{"formula": "zincblende GeSi", "case": "Fe atom occupying a Ge lattice site (Fe_{Ge}), ordered structure, charge state -1, 1 unpaired electron, free-carrier scattering neglected, defect concentration 1 × 10²⁰ cm⁻³", "xc": "PBEsol (partly with r²SCAN force constants) + T-matrix and Boltzmann transport", "remark": "the same calculation in r2SCAN missed its lab check on dopants that give free carriers; leaves out scattering by the defect's spin or reorientation; rough, as its electronic state depends on the k-points; the real, disordered material conducts heat much less well", "lattice contribution to the thermal conductivity at 200 K [W/m-K]": 40.0, "lattice contribution to the thermal conductivity at 400 K [W/m-K]": 26.1, "lattice contribution to the thermal conductivity at 600 K [W/m-K]": 20.0}
{"formula": "bixbyite In2O3", "sg": "Ia-3", "case": "Cl atom occupying an O lattice site (Cl_{O}), charge +1, defect conc. 1E20 cm-3, w/o free-carrier scattering", "xc": "PBEsol (partly with r²SCAN force constants) + T-matrix and Boltzmann transport", "remark": "the same calculation in r2SCAN missed its lab check on dopants that give free carriers; the defect's scattering is probably a little low", "lattice contribution to the thermal conductivity at 200 K [W/m-K]": 18.5, "lattice contribution to the thermal conductivity at 400 K [W/m-K]": 8.51, "lattice contribution to the thermal conductivity at 600 K [W/m-K]": 5.78}
{"formula": "cubic GaAs", "case": "Sb atom occupying a Ga lattice site (Sb_{Ga}), defect conc. 1E20/cm³, charge 0", "xc": "HSE06 (partly with r²SCAN force constants) + T-matrix and Boltzmann transport", "remark": "the same calculation in r2SCAN missed its lab check; rough, as its electronic state depends on the k-points; the force constants are rough", "lattice contribution to the thermal conductivity at 200 K [W/m-K]": 21.2, "lattice contribution to the thermal conductivity at 400 K [W/m-K]": 13.5, "lattice contribution to the thermal conductivity at 600 K [W/m-K]": 9.90}
{"formula": "4H-SiC", "case": "B at an interstitial site (B_{i}), 4H host, orientation-averaged, 1×10²⁰ defects per cm³ in charge state +3, scattering by free electrons and holes omitted", "xc": "HSE06 (partly with r²SCAN force constants) + T-matrix and Boltzmann transport", "remark": "the same calculation in r2SCAN missed its lab check on dopants that give free carriers; the defect's scattering is probably a little low; from a small supercell, whose images affect the defect strongly", "lattice contribution to the thermal conductivity at 200 K [W/m-K]": 687, "lattice contribution to the thermal conductivity at 400 K [W/m-K]": 223, "lattice contribution to the thermal conductivity at 600 K [W/m-K]": 137}
{"formula": "rocksalt MgO", "case": "Zn at an interstitial site (Zn_{i}), charge +2, defect conc. 1E20 cm-3, w/o free-carrier scattering", "xc": "r²SCAN + T-matrix and Boltzmann transport", "remark": "this method missed its lab check on dopants that give free carriers; the defect's scattering is probably a little low", "lattice contribution to the thermal conductivity at 200 K [W/m-K]": 41.7, "lattice contribution to the thermal conductivity at 400 K [W/m-K]": 25.4, "lattice contribution to the thermal conductivity at 600 K [W/m-K]": 17.9}
{"formula": "m-HfO2", "case": "Ni at an interstitial site (Ni_{i}), charge state +2, free-carrier scattering neglected, defect concentration 1 × 10²⁰ cm⁻³, directionally averaged", "xc": "HSE06 (partly with r²SCAN force constants) + T-matrix and Boltzmann transport", "remark": "the same calculation in r2SCAN missed its lab check on dopants that give free carriers; the defect's scattering is probably a little low; the host's anharmonic force constants fit less well than usual", "lattice contribution to the thermal conductivity at 200 K [W/m-K]": 17.1, "lattice contribution to the thermal conductivity at 400 K [W/m-K]": 8.60, "lattice contribution to the thermal conductivity at 600 K [W/m-K]": 5.95}
{"formula": "diamond (C)", "case": "As at an interstitial site (As_{i}), q = +2, S = 1/2, n_def = 1 × 10²⁰ cm⁻³, no scattering by free electrons or holes", "xc": "HSE06 (partly with r²SCAN force constants) + T-matrix and Boltzmann transport", "remark": "the same calculation in r2SCAN missed its lab check on dopants that give free carriers; leaves out scattering by the defect's spin or reorientation; from a small supercell, whose images affect the defect strongly", "lattice contribution to the thermal conductivity at 200 K [W/m-K]": 718, "lattice contribution to the thermal conductivity at 400 K [W/m-K]": 372, "lattice contribution to the thermal conductivity at 600 K [W/m-K]": 341}
{"formula": "diamond cubic Si", "case": "Li at an interstitial site (Li_{i}), charge +1, defect conc. 1E20 cm-3, w/o free-carrier scattering", "xc": "HSE06 (partly with r²SCAN force constants) + T-matrix and Boltzmann transport", "remark": "the same calculation in r2SCAN missed its lab check on dopants that give free carriers", "lattice contribution to the thermal conductivity at 200 K [W/m-K]": 253, "lattice contribution to the thermal conductivity at 400 K [W/m-K]": 105, "lattice contribution to the thermal conductivity at 600 K [W/m-K]": 66.6}
{"formula": "ZnInGaO4", "sg": "R3m", "case": "Sb on Ga's site, ordered model, neutral, 1e20 defects/cm³, averaged over directions", "xc": "HSE06 (partly with r²SCAN force constants) + T-matrix and Boltzmann transport", "remark": "the same calculation in r2SCAN missed its lab check; the real, disordered material conducts heat much less well", "lattice contribution to the thermal conductivity at 200 K [W/m-K]": 24.7, "lattice contribution to the thermal conductivity at 400 K [W/m-K]": 12.6, "lattice contribution to the thermal conductivity at 600 K [W/m-K]": 8.63}
{"formula": "beta-Ga2O3", "case": "O vacancy, 3-fold O site (2 tetrahedral Ga neighbors), q = 0, defect density 1e20 cm^-3, isotropic average", "xc": "HSE06 (partly with r²SCAN force constants) + T-matrix and Boltzmann transport", "remark": "the same calculation in r2SCAN missed its lab check; a lower structure may have been missed; this charge state may not be the stable one", "lattice contribution to the thermal conductivity at 200 K [W/m-K]": 23.5, "lattice contribution to the thermal conductivity at 400 K [W/m-K]": 10.9, "lattice contribution to the thermal conductivity at 600 K [W/m-K]": 7.21}
{"formula": "alpha-Al2O3", "sg": "R-3c", "case": "interstitial F, charge -1, no free-carrier scattering, 1e20 defects/cm³, averaged over directions", "xc": "PBEsol (partly with r²SCAN force constants) + T-matrix and Boltzmann transport", "remark": "the same calculation in r2SCAN missed its lab check on dopants that give free carriers; the defect's scattering is probably a little low", "lattice contribution to the thermal conductivity at 200 K [W/m-K]": 53.2, "lattice contribution to the thermal conductivity at 400 K [W/m-K]": 22.1, "lattice contribution to the thermal conductivity at 600 K [W/m-K]": 14.6}
{"formula": "B4 ZnO", "case": "S atom occupying an O lattice site (S_{O}), charge state 0, defect concentration 1×10²⁰ cm⁻³, orientational average", "xc": "PBEsol (partly with r²SCAN force constants) + T-matrix and Boltzmann transport", "remark": "the same calculation in r2SCAN missed its lab check", "lattice contribution to the thermal conductivity at 200 K [W/m-K]": 59.5, "lattice contribution to the thermal conductivity at 400 K [W/m-K]": 27.4, "lattice contribution to the thermal conductivity at 600 K [W/m-K]": 17.0}
{"formula": "wurtzite AlN", "sg": "P63mc", "case": "Ca atom occupying an Al lattice site (Ca_{Al}), charge state -1, free-carrier scattering neglected, defect concentration 1 × 10²⁰ cm⁻³, directionally averaged", "xc": "HSE06 (partly with r²SCAN force constants) + T-matrix and Boltzmann transport", "remark": "the same calculation in r2SCAN missed its lab check on dopants that give free carriers; the defect's scattering is probably a little low", "lattice contribution to the thermal conductivity at 200 K [W/m-K]": 242, "lattice contribution to the thermal conductivity at 400 K [W/m-K]": 123, "lattice contribution to the thermal conductivity at 600 K [W/m-K]": 85.3}
{"formula": "zincblende InP", "case": "Cd atom occupying an In lattice site (Cd_{In}), charge -1, defect conc. 1E20 cm-3, w/o free-carrier scattering", "xc": "PBEsol (partly with r²SCAN force constants) + T-matrix and Boltzmann transport", "remark": "the same calculation in r2SCAN missed its lab check on dopants that give free carriers; the defect's scattering is probably a little low", "lattice contribution to the thermal conductivity at 200 K [W/m-K]": 59.6, "lattice contribution to the thermal conductivity at 400 K [W/m-K]": 27.3, "lattice contribution to the thermal conductivity at 600 K [W/m-K]": 16.2}
{"formula": "zincblende GaSb", "sg": "F-43m", "case": "P atom occupying a Sb lattice site (P_{Sb}), defect conc. 1E20/cm³, charge 0", "xc": "HSE06 (partly with r²SCAN force constants) + T-matrix and Boltzmann transport", "remark": "the same calculation in r2SCAN missed its lab check", "lattice contribution to the thermal conductivity at 200 K [W/m-K]": 41.8, "lattice contribution to the thermal conductivity at 400 K [W/m-K]": 22.6, "lattice contribution to the thermal conductivity at 600 K [W/m-K]": 15.1}
{"formula": "alpha-Ge", "case": "substitutional Li dopant (Li_{Ge}), charge state -3, off-site Li (interstitial–vacancy-like), free-carrier scattering neglected, defect concentration 1×10²⁰ cm⁻³", "xc": "HSE06 (partly with r²SCAN force constants) + T-matrix and Boltzmann transport", "remark": "the same calculation in r2SCAN missed its lab check on dopants that give free carriers; rough, as its electronic state depends on the k-points; rough, as an atom is too loosely held to be harmonic", "lattice contribution to the thermal conductivity at 200 K [W/m-K]": 31.9, "lattice contribution to the thermal conductivity at 400 K [W/m-K]": 20.4, "lattice contribution to the thermal conductivity at 600 K [W/m-K]": 15.5}